Computed values

We ran r2SCAN on Sc3MgGa2 (P-3m1) and found that its formation energy is -0.47 eV/atom.

We ran r²SCAN+rVV10 on FrSn2Cl5 (I4/mcm) and found that its formation energy is -1.53 eV/atom.

When RbNa2Sn2Cl7 (Imm2) is calculated with r²SCAN+rVV10, the formation energy is -1.68 eV/atom.

When Na2MgSnSe4 (C2) is calculated with r²SCAN+rVV10, the formation energy is -1.06 eV/atom.

We ran r2SCAN on Sc2Pd3Ag4 (C2/m) and found that its formation energy is -0.46 eV/atom.

We ran r²SCAN+U on NaCuNi2F8 (Cmmm) and found that its formation energy is -2.22 eV/atom.

We ran r²SCAN+rVV10 on Bi3TeBr7 (P3m1) and found that its formation energy is -0.73 eV/atom.

We ran r2SCAN on Au8Ga3 (Cmmm) and found that its formation energy is -0.06 eV/atom.

We ran r2SCAN on VPd3Au2 (Cmmm) and found that its formation energy is -0.21 eV/atom.

When Rb2NaPbCl5 (Cmc21) is calculated with r²SCAN+rVV10, the formation energy is -1.96 eV/atom.

When Cs2InAlCl6 (Fm-3m) is calculated with r²SCAN+rVV10, the formation energy is -1.93 eV/atom.

We ran r2SCAN on ScMoB2 (Pmc2_1) and found that its formation energy is -0.61 eV/atom.

When Ni3Pt2Ga8 (Cmmm) is calculated with r2SCAN, the formation energy is -0.46 eV/atom.

We ran r2SCAN on Sc2FeIn (P4/mmm) and found that its formation energy is -0.30 eV/atom.

We ran r2SCAN on chlorothionite (K2Cu(SO4)Cl2) and found that its formation energy is -1.68 eV/atom.

When Rb2ZnPd3F12 (C2/m) is calculated with r2SCAN, the formation energy is -2.02 eV/atom.

We ran r2SCAN on K2Zr2O5 (Pnna) and found that its formation energy is -3.07 eV/atom.

We ran r²SCAN+rVV10 on Cs2CePd3S6 (Fmmm) and found that its formation energy is -1.21 eV/atom.

We ran r²SCAN+rVV10 on Ce4PSe3 (Cmmm) and found that its formation energy is -2.08 eV/atom.

We ran r2SCAN on Mg3Zn5Ga2 (C2/c) and found that its formation energy is -0.02 eV/atom.

We ran r²SCAN+rVV10 on Ca2YbAsCl3 (P4/mmm) and found that its formation energy is -2.32 eV/atom.

When Cu3GeBr2F6 (C2/m) is calculated with r2SCAN, the formation energy is -1.62 eV/atom.

When diopside (CaMgSi2O6) (C2/c) is calculated with r2SCAN, the formation energy is -3.19 eV/atom. When it is measured, the formation enthalpy is -3200.6 kJ/mol (diopside, 298 K).

When VMoMnFeAl (R3m) is calculated with r2SCAN, the formation energy is -0.16 eV/atom.

When CsCeZnS3 (Cmcm) is calculated with r²SCAN+rVV10, the formation energy is -1.75 eV/atom.

When CuGe2Te4 (P-42m) is calculated with r²SCAN+rVV10, the formation energy is -0.01 eV/atom.

We ran r2SCAN on VNi14Ge (P4/mmm) and found that its formation energy is -0.08 eV/atom.

We ran r2SCAN on ZrTi2In (P4/mmm) and found that its formation energy is -0.22 eV/atom.

We ran r2SCAN on Y3Ag3In8 (Immm) and found that its formation energy is -0.38 eV/atom.

We ran r²SCAN+rVV10 on Y3Te2S (P-3m1) and found that its formation energy is -1.78 eV/atom.

When C26H20MnN10O4S2 (P-1) is calculated with r²SCAN+rVV10, the formation energy is -0.11 eV/atom.

We ran r²SCAN+rVV10 on Ca(NH3)2Br2 (C2/m) and found that its formation energy is -0.95 eV/atom.